DFT results

At the LDA (VWN) level, Te2AsPS in C2/m shows a hole mass (harmonic mean over directions) of 0.270 m_e.
At the r²SCAN level, Hf2Pt2AlSb in I-42d shows a hole mass (harmonic mean over directions) of 0.524 m_e, a shear modulus (Hill average) of 71.92 GPa, a Young's modulus (Hill average) of 186.7 GPa, an elastic constant C11 of 234.4 GPa, an elastic constant C12 of 115.9 GPa and an elastic constant C13 of 113.0 GPa.
According to r²SCAN, La2PbO5 in Pbam (remark: doubtful) has a hole mass (harmonic mean over directions) of 1.843 m_e.
At the GGA-PBEsol level, RaBe2P2 in I4/mmm (remark: doubtful: the gap is so narrow that the bands may be inverted) shows a hole mass (harmonic mean over directions) of 0.183 m_e.
At the r²SCAN level, SrCaIn2Al2Te4Se4 in P2 shows a hole mass (harmonic mean over directions) of 0.746 m_e and an energy of mixing from SrCaIn2Al2Te8 and SrCaIn2Al2Se8 in the P422 structure of 20.27 meV/atom.
At the r2SCAN-L level, BaGa4O7 in P63/m shows a hole mass (harmonic mean over directions) of 1.823 m_e.
According to r2SCAN+D4+SOC, LuH2Br in R-3m has a hole mass (harmonic mean over directions) of 0.239 m_e.
According to TASK, a sheet of SnAt2 in P63mc (1 layer) has a hole mass (harmonic mean over directions) of 0.867 m_e.
At the r²SCAN level, In3Al2GaSb6 in P31m shows a hole mass (harmonic mean over directions) of 0.106 m_e, a shear modulus (Hill average) of 26.80 GPa, a Young's modulus (Hill average) of 67.93 GPa, an energy of mixing from InGaSb2 and InAlSb2 in the P3m1 structure of 1.240 meV/atom, a Poisson's ratio (Hill average) of 0.267 and a Vickers hardness (empirical estimate) of 4.047 GPa.
According to GGA-PBEsol, Mg2Pb6Te5SSe2 in P1 has a hole mass (harmonic mean over directions) of 0.164 m_e and an energy of mixing from MgPb3S3Se and MgPb3Te3Se in the Cm structure of 10.46 meV/atom.
At the rVV10 level, a 2D sheet of WMo3Se4Te4 in Cm (1 monolayer) shows a hole mass (harmonic mean over directions) of 0.764 m_e.
At the HISS level, a sheet of ThOHCl in R-3m (2 layers) (remark: doubtful) shows a hole mass (harmonic mean over directions) of 4.629 m_e.
According to rev-vdW-DF2, Sc2CF2 in R-3m (remark: doubtful) has a hole mass (harmonic mean over directions) of 1.068 m_e.
According to LDA, In5Ga3Te4Se4 in Cm (remark: doubtful: the gap is so narrow that the bands may be inverted) has a hole mass (harmonic mean over directions) of 0.262 m_e.
At the r2SCAN+D3(BJ) level, a sheet of C3NH5Br in P-1 (2 layers) (remark: doubtful) shows a hole mass (harmonic mean over directions) of 6.673 m_e.
At the r²SCAN level, TlGa3S4 in I422 shows a hole mass (harmonic mean over directions) of 0.617 m_e.